Simulation summary

formula, system, theory, remark, result
clean (111) surface of copper, "reaction PhPO3H2 → C6H6O3P* + H* (by O-H scission; PhPO3H2 = phenylphosphonic acid), 0.88 nm² of surface per supercell", r2SCAN+rVV10, -, O-H distance at the transition state (a bond that the reaction breaks) 1.40 Å; lower bound on the transition state's imaginary frequency 1166 cm-1; zero-point correction to the transition-state energy (relative to the separated reactants) -0.21 eV
wurtzite AlN with La on 16.7% of the cation sites, "(0001) film at -1% biaxial strain, one quasi-random Al40La8N48 cell, lowest unconstrained path found for polarization reversal in 48 formula units", DFT (PBEsol), not checked against measurements, switching barrier 48.3 meV per formula unit
a-InGaZnO (In:Ga:Zn = 4:2:3), "Zn atom (bonded to 5 O; 3.65 Å from the defect) at an O vacancy (charge +2; the missing O was bonded to 4 In; nearest metals In at 2.3 Å, In at 2.3 Å, In at 2.6 Å, In at 2.6 Å and In at 3.3 Å)", DFT (r2SCAN), "not checked against measurements; a learned potential made the glass; without the cell's charged background, about 0.2 eV higher per unit of positive charge; with the core hole its sign may differ", initial-state Zn 1s binding-energy shift (relative to its element's mean in the defect-free film) -0.35 eV; initial-state Zn 1s binding-energy shift (relative to the same atom without the defect) 0.03 eV
SiC* dissociation to C* and Si* on the Al/Ir termination of IrAl(110), -, r2SCAN+rVV10//rev-vdW-DF2, not checked against measurements, reaction energy (each species adsorbed separately) -0.37 eV
wurtzite GaN doped with 25% Sc on the cation sites, "(0001) film, ε_xx = ε_yy = -1%, single SQS cell (Ga36Sc12N48), lowest unconstrained switching pathway found, 48 f.u. switched", HSE06 on r2SCAN+rVV10 geometries, -, calculated band gap (at the transition state) 3.46 eV
BF3 on α-cristobalite SiO2(101) with 4.9 Si-CH3/nm², "molecular adsorption, coverage 0.61 nm⁻²", rev-vdW-DF2//r2SCAN+rVV10, not checked against measurements, adsorption energy (negative if bound) -0.16 eV
the reaction Al(iPr-amd)(C2H5)* → Al(iPr-amd)* + C2H5* on Al/Ni-terminated NiAl(110), "iPr-amd: N,N'-diisopropylacetamidinate", RPBE//rev-vdW-DF2, -, activation barrier from the adsorbed reactant 0.44 eV
gas-phase dissociative electron attachment e⁻ + ZrMe2 → ZrMe⁻ + CH3, -, r2SCAN-D4//ωB97X-D3(BJ), not checked against measurements; a ground state's spin is unsure, thermochemical threshold energy at 0 K 2.25 eV